DFT results

hybrid organosilica glass (SiCOH) with CH₂ substituted for one in four bridging oxygens (simulation cell Si₃₂C₁₆O₄₈H₃₂), reaction Si-O + HBr → Si-Br + H-O of one molecule with one Si-O bond, at one 1.62 Å bond picked for a low product, with the attacked Si bonded to 4 O, and the leaving O to 2 Si at an angle of 131° to the bond / r2SCAN on r2SCAN+rVV10 geometries (remark: the same calculation in r2SCAN+rVV10 missed its lab check on reaction energies; the glass is a bond-switching model) / reaction energy relative to the gas-phase molecule and the pristine glass (negative = exothermic) 0.26 eV
the reaction COH* → OH* + C* on Ru(10-15) / optB88-vdW//rev-vdW-DF2 (remark: not checked against measurements) / ΔE_rxn (species adsorbed separately) -0.94 eV
the reaction CH3CHCH2* → CH3CHCH* + H* on Al/Rh-terminated RhAl(110) / optB88-vdW//rev-vdW-DF2 (remark: not checked against measurements) / ΔE_rxn (species adsorbed separately) 0.26 eV
MoF* → Mo* + F* on Mo(321) / RPBE//rev-vdW-DF2 (remark: this method puts whole depositions too far uphill) / ΔE_rxn (species adsorbed separately) -0.10 eV
a-Si₃N₄, reaction Si-N + HCl → Si-Cl + H-N of one molecule with one Si-N bond, lowest found in a search over such bonds / rev-vdW-DF2 on r2SCAN+rVV10 geometries (remark: the same calculation in r2SCAN+rVV10 missed its lab check on reaction energies; a learned potential made the glass; the attacked bond doesn't fully break) / reaction energy relative to the gas-phase molecule and the pristine glass (negative = exothermic) -0.08 eV
H/Ge(110) surface, H-covered everywhere but the reaction site, reaction SiH2Cl* → SiH* + HCl(g) (elimination from an adsorbed fragment; the group's Cl leaves with one of its own H atoms) at two bonded surface atoms (Ge-SiH2Cl and Ge-H), 1.36 nm² cell / ωB97M-V//r2SCAN+rVV10 (remark: not checked against measurements) / reaction energy to the separated products 3.05 eV / reaction energy to the adsorbed products, before desorption 2.84 eV / energy of desorption of the gaseous product 0.21 eV
amorphous HfO₂ with a surface OH concentration of 6.7 × 10¹⁴ cm⁻², etch step *Hf + *OH + HI(g) → *Hf-I + H2O(g) (HI turning OH into H2O), 1.19 nm² cell / r2SCAN+rVV10 (remark: not checked against measurements; one patch of a glass that a learned potential made) / energy of reaction between the separated reactants and the separated products -0.55 eV / best-site net reaction energy including product desorption, relative to the separated reactants -0.65 eV / ΔE from separated reactants to adsorbed products, prior to desorption -1.40 eV / ΔE_des of the gaseous product 0.85 eV
reaction H₂O* + Cl* → HCl* + OH* on the Al/Co-terminated CoAl(110) surface / optB88-vdW//rev-vdW-DF2 (remark: not checked against measurements) / ΔE_rxn (species adsorbed separately) 0.81 eV
clean Ir(111), reaction aniline → NHPh* + H* (by N-H scission), 1.02 nm² cell / r2SCAN+rVV10 (remark: not checked against measurements) / final-state energy with products adsorbed, relative to reactants at infinite separation -2.31 eV
MoSi₂(101̄1) surface reaction MoF₄* → MoF₃* + F* (hexagonal crystal structure, Si-terminated slab) / RPBE//rev-vdW-DF2 (remark: this method puts whole depositions too far uphill; the surface itself rearranges; a bond is so stretched that an adsorbate may be little more than its pieces) / ΔE_rxn (species adsorbed separately) -1.41 eV
clean TiN (100) facet, reaction IiPr → C9H15N2* + H* (by C-H scission, on the surface's metal atoms; IiPr = 1,3-diisopropylimidazol-2-ylidene), 1.16 nm² cell / RPBE//r2SCAN+rVV10 (remark: not checked against measurements) / final-state energy with products adsorbed, relative to reactants at infinite separation 0.75 eV
W(110) with 5.3 Cl/nm² on the terrace, etch step *WCl4 + *Cl → WCl5(g) (the W is an adatom, and takes Cl from the terrace), 1.13 nm² cell / RPBE//r2SCAN+rVV10 (remark: not checked against measurements; the open-shell product is less sure) / reaction energy including product desorption 2.95 eV / ΔE_des of the gaseous product 2.69 eV
Si₂₈B₆P₄O₇₅ glass (a borophosphosilicate with Si, B and P in the atomic proportions 14:3:2), reaction B-O + HCl → B-Cl + H-O of one molecule with one B-O bond, at one 1.37 Å bond picked for a low transition state, with the attacked B bonded to 3 O, and the leaving O to 1 B and 1 Si at an angle of 118° to the bond / r2SCAN on r2SCAN+rVV10 geometries (remark: the same calculation in r2SCAN+rVV10 missed its lab check on reaction energies; the glass is a bond-switching model; the attacked bond doesn't fully break) / reaction energy relative to the gas-phase molecule and the pristine glass (negative = exothermic) 0.65 eV
amorphous MoO3 with 4.1 OH per nm² (a model of molybdenum's native oxide), reaction [C6H5N]H* + Hf(NMe2)4 → [C6H5N]Hf(NMe2)3* + HNMe2 (Hf(NMe2)4 = tetrakis(dimethylamido)hafnium) at a full inhibitor layer of aniline (bound by aniline + OH* → C6H6N* + H2O; 2.7 per nm²), less one molecule per cell,, 1.46 nm² cell / r2SCAN+rVV10 (remark: not checked against measurements; one patch of a glass that a learned potential made) / final-state energy with products adsorbed, relative to reactants at infinite separation -1.75 eV / E(separated products) − E(separated reactants) -0.84 eV
the reaction SiIOC(CH3)(CHC(CH3)(O))* → acac* + SiI* on Si-terminated PtSi(011) (axes b < a < c), acac: acetylacetonate / optB88-vdW//rev-vdW-DF2 (remark: not checked against measurements) / ΔE_rxn (species adsorbed separately) 0.63 eV
reaction Ti(N(CH3)2)* → Ti* + N(CH3)2* on Si-terminated C49-TiSi2(021) (axes a < c < b) / r2SCAN+rVV10//rev-vdW-DF2 (remark: this method puts whole depositions too far uphill) / ΔE_rxn (species adsorbed separately) 0.20 eV
the reaction Al(C2H5)2* → Al(C2H5)* + C2H5* on Al-terminated θ-CuAl2(001) / optB88-vdW//rev-vdW-DF2 (remark: this method puts whole depositions too far uphill) / ΔE_rxn (species adsorbed separately) -0.22 eV
a-SiO₂ with an OH site density of 4.1 sites/nm², reaction [CHO2]* + MoO2Cl2 → Cl* + [CHO2]MoO2Cl at a full inhibitor layer of HCOOH (bound by HCOOH + OH* → CHO2* + H2O; 4.1 per nm²), 1.45 nm² cell / r2SCAN+rVV10 (remark: not checked against measurements; one patch of a glass that a learned potential made; the slab has a lower form) / final-state energy with products adsorbed, relative to reactants at infinite separation -0.29 eV / E(separated products) − E(separated reactants) 0.37 eV
hydroxylated monoclinic ZrO2(-111), with 4.5 bridging OH per nm², reaction OH* + CF3COOH → O2CCF3* + H2O (surface group's replacement), 1.33 nm² cell / HSE06-D3(BJ)//r2SCAN+rVV10 (remark: not checked against measurements) / E(separated products, best site found) − E(separated reactants) -1.39 eV
AlN(0001) surface terminated by NH₂ on three quarters of the top Al and by NH₃ on the remaining quarter, reaction N-H* + HfCl4 → N-HfCl3* + HCl, 1.00 nm² cell / HSE06-D3(BJ)//r2SCAN+rVV10 (remark: not checked against measurements; the polar slab has an unscreened field) / final-state energy with products adsorbed, relative to reactants at infinite separation -1.55 eV / E(separated products) − E(separated reactants) -1.09 eV / energy required to desorb the gaseous product 0.46 eV
the reaction CH3CH(CH3)NC(CH3)N* → CH3C(CH3)NC(CH3)N* + H* on Co/Si-terminated CoSi(100) / optB88-vdW//rev-vdW-DF2 (remark: not checked against measurements) / ΔE_rxn (species adsorbed separately) 0.48 eV
a-Al₂O₃ with an OH site density of 7.2 sites/nm², reaction [C5H7O2]* + Mo(cht)(CO)3 → [C5H7O2]Mo(cht)(CO)2* + CO (Mo(cht)(CO)3 = tricarbonyl(cycloheptatriene)molybdenum) at a full inhibitor layer of acetylacetone (enol) (bound by Hacac + OH* → C5H7O2* + H2O; 3.6 per nm²), less one molecule per cell,, 1.11 nm² cell / r2SCAN+rVV10 (remark: not checked against measurements; one patch of a glass that a learned potential made; the slab has a lower form) / final-state energy with products adsorbed, relative to reactants at infinite separation 0.48 eV / E(separated products) − E(separated reactants) 0.80 eV
a-TiO₂ with an OH site density of 4.1 sites/nm², reaction O-H* + Hf(NMe2)4 → O-Hf(NMe2)3* + HNMe2 (Hf(NMe2)4 = tetrakis(dimethylamido)hafnium) at a full inhibitor layer of aniline (bound by aniline + OH* → C6H6N* + H2O; 2.7 per nm²), 1.46 nm² cell / r2SCAN+rVV10 (remark: not checked against measurements; a surface atom is drawn up, over an unknown barrier; one patch of a glass that a learned potential made) / final-state energy with products adsorbed, relative to reactants at infinite separation -2.22 eV / E(separated products) − E(separated reactants) -0.66 eV
fluorinated silica glass (SiOF) at 7 at.% F (simulated as Si₃₆F₈O₆₈), reaction Si-O + H2 → Si-H + H-O of one molecule with one Si-O bond, lowest found in a search over such bonds / r2SCAN+rVV10 (remark: this method missed its lab check on reaction energies; the glass is a bond-switching model) / reaction energy relative to the gas-phase molecule and the pristine glass (negative = exothermic) 0.74 eV